Simulation summary

amorphous InGaZnO₄, O atom (bonded to 2 Ga and 1 Zn; 3.15 Å from the defect) at interstitial H (charge +1; as a hydroxyl; nearest metals Ga at 2.3 Å, Ga at 2.4 Å, Zn at 2.6 Å, Zn at 2.6 Å and Ga at 2.9 Å) by r2SCAN meta-GGA (remark: such values missed their lab check; a learned potential made the glass) => ¹⁷O C_Q -5.72 MHz, EFG asymmetry parameter η 0.75
In-Ga-Zn oxide (amorphous, 2:1:1 metal atomic ratio), O atom (bonded to 3 In and 1 Ga; 3.62 Å from the defect) at an O vacancy (charge +2; the missing O was bonded to 2 In and 2 Zn; nearest metals Zn at 2.2 Å, Zn at 2.4 Å, In at 2.5 Å, In at 2.7 Å and Ga at 2.9 Å) by HSE06 on r²SCAN geometries (remark: such values missed their lab check; a learned potential made the glass; includes a lasting rearrangement of the glass; the sign means little, as η is near 1) => ¹⁷O C_Q -1.97 MHz
amorphous In₂O₃, O atom (bonded to 3 In; to 4 In without the defect; 2.90 Å from the defect) at interstitial H (charge -1; as a hydroxyl; nearest metals In at 2.4 Å, In at 2.5 Å, In at 2.6 Å, In at 2.8 Å and In at 3.1 Å) by LAK on r²SCAN geometries (remark: such values missed their lab check; a learned potential made the glass; the structure isn't a minimum in HSE06; metals trap two of the electrons, and in HSE06 such forms are almost never as stable as charge +1; includes a lasting rearrangement of the glass) => ¹⁷O C_Q 4.48 MHz
amorphous oxide of In and Ga in the atomic ratio 1:5, O atom (bonded to 3 Ga at 1.85 to 1.98 Å) (the higher in coupling of 2 such), defect-free, melt-quenched sample 1 by HSE06 on r²SCAN geometries (remark: such values missed their lab check; a learned potential made the glass) => ¹⁷O C_Q 6.03 MHz
amorphous Ga₂O₃, O atom (bonded to 3 Ga; 2.77 Å from the defect) (the higher in coupling of 2 such) at an O vacancy holding one H (charge +1; as H on metal; the missing O was bonded to 4 Ga; nearest metals Ga at 1.8 Å, Ga at 2.1 Å, Ga at 2.2 Å, Ga at 2.3 Å and Ga at 3.4 Å) by LAK on r²SCAN geometries (remark: such values missed their lab check; a learned potential made the glass) => ¹⁷O C_Q 5.12 MHz
In-Ga-Zn oxide (amorphous, 1:3:2 metal atomic ratio), O atom (bonded to 2 In and 1 Ga; 2.44 Å from the defect) at an O vacancy holding two H (charge 0; as two H on metals; the missing O was bonded to 2 Ga and 1 Zn; nearest metals Ga at 1.7 Å, Zn at 2.0 Å, Ga at 2.0 Å, Ga at 3.1 Å and In at 3.4 Å) by HSE06 on r²SCAN geometries (remark: such values missed their lab check; a learned potential made the glass) => ¹⁷O C_Q 4.78 MHz
In-Ga-Zn oxide (amorphous, 10:1:1 metal atomic ratio), O atom (bonded to 3 In and 1 Zn; 3.69 Å from the defect) at an O vacancy holding one H (charge -1; as H on metal; the missing O was bonded to 3 In and 1 Zn; nearest metals In at 1.7 Å, In at 2.0 Å, In at 2.3 Å, In at 3.5 Å and In at 3.9 Å) by r2SCAN meta-GGA (remark: such values missed their lab check; a learned potential made the glass; it may ionize in a larger cell; metals trap two of the electrons, and in HSE06 such forms are almost never as stable as charge +1) => ¹⁷O C_Q 1.45 MHz, EFG asymmetry parameter η 0.85
amorphous oxide of In and Ga in the atomic ratio 1:1, O atom (bonded to 3 In; 3.32 Å from the defect) at an O vacancy (charge 0; the missing O was bonded to 1 In and 2 Ga; nearest metals Ga at 1.5 Å, Ga at 1.6 Å, In at 2.3 Å, In at 3.5 Å and Ga at 3.6 Å) by r2SCAN meta-GGA (remark: such values missed their lab check; a learned potential made the glass; includes a lasting rearrangement of the glass) => ¹⁷O C_Q 4.59 MHz, EFG asymmetry parameter η 0.68
amorphous In-Ga-Zn oxide (In:Ga:Zn = 2:3:1), O atom (bonded to 3 Ga; 3.04 Å from the defect) at an O vacancy (charge 0; the missing O was bonded to 1 In and 2 Ga; nearest metals Ga at 1.5 Å, Ga at 1.5 Å, In at 2.3 Å, Ga at 2.7 Å and Ga at 3.5 Å) by HSE06 on r²SCAN geometries (remark: such values missed their lab check; a learned potential made the glass) => ¹⁷O C_Q 4.53 MHz
In-Ga-Zn oxide (amorphous, 5:1:3 metal atomic ratio), O atom (neighbours Ga at 1.86 Å (which has 4 O), Zn at 1.99 Å (4 O), In at 2.20 Å (6 O), In at 2.22 Å (5 O); 3.96 Å from the defect) at an O vacancy holding one H (charge +1; as H on metal; the missing O was bonded to 3 In and 1 Zn; nearest metals In at 2.0 Å, In at 2.2 Å, Zn at 2.2 Å, In at 2.7 Å and In at 3.5 Å) by r2SCAN meta-GGA (remark: such values missed their lab check; a learned potential made the glass) => ¹⁷O C_Q -3.19 MHz, EFG asymmetry parameter η 0.23
amorphous In-Ga-Zn oxide (In:Ga:Zn = 2:1:2), O atom (bonded to 2 In, 1 Ga and 1 Zn; 2.89 Å from the defect) at an O vacancy holding two H (charge +2; as one H on metal and a hydroxyl; the missing O was bonded to 3 In and 1 Ga; nearest metals Ga at 1.8 Å, In at 2.3 Å, In at 2.5 Å, In at 2.5 Å and Ga at 3.6 Å) by r2SCAN meta-GGA (remark: such values missed their lab check; a learned potential made the glass) => ¹⁷O C_Q 2.97 MHz, EFG asymmetry parameter η 0.50
amorphous oxide of In and Ga in the atomic ratio 3:1, O atom (bonded to 3 In and 1 Ga; 2.81 Å from the defect) at an O vacancy holding one H (charge +1; as H on metal; the missing O was bonded to 3 In and 1 Ga; nearest metals Ga at 1.8 Å, In at 2.3 Å, In at 2.4 Å, In at 2.8 Å and In at 3.7 Å) by LAK on r²SCAN geometries (remark: such values missed their lab check; a learned potential made the glass) => ¹⁷O C_Q 2.52 MHz
In-Ga-Zn oxide (amorphous, 5:1:6 metal atomic ratio), O atom (bonded to 2 In and 1 Zn; 3.75 Å from the defect) at interstitial H (charge -1; as H on metal; nearest metals In at 1.9 Å, In at 2.0 Å, In at 2.2 Å, Zn at 2.9 Å and In at 3.5 Å) by HSE06 on r²SCAN geometries (remark: such values missed their lab check; a learned potential made the glass; usually not the lowest form at this charge; includes a lasting rearrangement of the glass) => ¹⁷O C_Q 2.95 MHz